Calculated properties

Calculations on an O atom (bonded to 2 O) of intact adsorbed O3 on clean monoclinic HfO2(001) surface (coverage 0.95 × 10¹⁴ cm⁻²) with r²SCAN ΔSCF on r²SCAN+rVV10 geometries (remark: not checked against measurements; the surface is metastable, as it has a lower form; at best metastable, as a reacted form is lower; a bond of the surface opens) yield an initial-state part of the O 1s shift (relative to O bonded to 2 O in gaseous O3) of -3.59 eV.
With r2SCAN meta-GGA, we obtain for an N vacancy with added H near the interface of Si3N4 on the polar faces of Al0.25Ga0.75N (1.4 Å into the Al0.25Ga0.75N from interface 1, the metal face, (0001), of Al0.25Ga0.75N against Si3N4) (remark: one site in one model; the passivant doesn't stay bonded at the defect; its depth differs with its charge; not checked against measurements) a passivation reaction energy (negative if exothermic) exchanging atoms with H2 molecules (Fermi level at mid-gap of Al0.25Ga0.75N) of -0.32 eV.
Calculations on an O atom (neighbours Zn at 1.88 Å (which has 3 O), Zn at 1.96 Å (4 O), Zn at 2.00 Å (4 O), Zn at 2.08 Å (4 O)) in gallium zinc oxide (amorphous, 1 Ga per 5 Zn) (sample 4, generated by quenching, no defect introduced, smeared by 1 eV, energy axis anchored to the peak position measured for ZnO) with LAK with a full core hole on r²SCAN geometries (remark: such values missed their lab check; a learned potential made the glass) yield a peak energy of the O K-edge absorption (5th of 5 peaks) of 545.4 eV.
Calculations on H out-diffusion at the ferromagnetic Ni(111) surface (H overlayer of 10.5 nm⁻² (5/cell), least-bound adatom moving from its lowest-energy site at 2.15–4.3 Å depth to its lowest-energy site at ≤ 2.15 Å, the rest remaining on the surface, no tunnelling correction) with r²SCAN+rVV10 + harmonic transition-state theory on rescaled rev-vdW-DF2 geometries and vibrations (remark: not checked against measurements) yield a log10 of the rate constant in s⁻¹ (200 °C) of 7.4, a log10 of the rate constant in s⁻¹ (300 °C) of 8.4 and a log10 of the rate constant in s⁻¹ (400 °C) of 9.1.
With r2SCAN meta-GGA, we obtain for heavily iodine-doped SnO2 (P42/mnm) with 1.04% oxygen-site substitution (5.7×10²⁰ cm⁻³) (periodic array of neutral dopants, at the undoped r2SCAN lattice, site symmetry m) (remark: not checked against measurements; another form is close in energy, and other methods may prefer it) a mean nearest-neighbor distance of I of 2.573 Å, a shortest nearest-neighbor distance of I of 2.516 Å, a longest nearest-neighbor distance of I of 2.601 Å, a displacement of I from the lattice site of 0.59 Å, a mean nearest-neighbor distance of the replaced atom in the undoped host of 2.064 Å and a mean linear lattice strain if the cell were freed of 0.577 %.
Calculations on interstitial-type H defect near the boundary of non-crystalline Al2O3 on non-crystalline Si3N4 (depth of 4.0 Å in amorphous Si3N4 from interface 2, 1 N neighbor(s) in charge state +1, 1 N neighbor(s) in charge state -1) with TASK (remark: one site in one model; one charge is only metastable; the H stays a proton, with its electrons on the stack's own atoms; the same calculation in HSE06 missed its lab check) yield a transition level above valence band of amorphous Si3N4 (+1/0) of 4.94 eV and a transition level above valence band of amorphous Si3N4 (0/-1) of -0.35 eV.
With rev-vdW-DF2, we obtain for an ordered monolayer of the aminosilane C10H12F5NSi (O-H* + R-SiMe2(NMe2) → O-SiMe2R* + HNMe2, R = pentafluorophenyl) on 4H-SiC(0001), with one OH on each top Si atom (2.04 molecules per nm², 1 per cell) (remark: this kind of calculation missed its lab check; on the hexagonally stacked one of this polytype's two terraces; such tilts were far too large) a tilt of the tails from the surface normal of 60 degrees.
Calculations on the surface reaction cyclo[CH(SiH3)CHCHCHCH]* → (Cp)* + SiH3* over the (110) surface of tetragonal MoSi2, Mo/Si-terminated with rev-vdW-DF2 (remark: the barrier may be far too high, as the path may not begin at the reactant's lowest pose) yield a Si-C distance in the transition state (breaking bond) of 2.30 Å, a magnitude of the transition state's imaginary frequency (rigid slab) of 166 cm-1, a net Bader charge on the adsorbate in the transition state of -1.35 e and a zero-point correction to the forward barrier of -0.10 eV.